Simulation summary

V$_3$BiAg$_2$S$_6$ in P-62m was studied in hybrid DFT (HSE06), where its calculated VBM–CBM gap equals 0.00 eV.
Pd$_8$MnMg$_2$ in C2/m was studied in DFT (r2SCAN), where its calculated VBM–CBM gap equals 0.00 eV.
Within hybrid DFT (HSE06), Tb3Ga5O12 in Ia-3d (remark: 4f levels left out) is found to have a calculated VBM–CBM gap of 5.25 eV.
NpIn$_2$CdCl$_8$ in P2/m was studied in r²SCAN+rVV10, where its calculated VBM–CBM gap equals 0.92 eV.
Within hybrid DFT (HSE06), Li$_2$NaAsBr$_6$ in R3 is found to have a calculated VBM–CBM gap of 3.90 eV.
MnRb$_3$Cs$_3$Cl$_8$ in R-3m was studied in hybrid DFT (HSE06), where its calculated VBM–CBM gap equals 4.74 eV.
Ga$_3$RuSc$_3$ in C2/m was studied in DFT (r2SCAN), where its calculated VBM–CBM gap equals 0.00 eV.
double perovskite RhMgLa$_2$O$_6$ was studied in hybrid DFT (HSE06), where its calculated VBM–CBM gap equals 1.50 eV.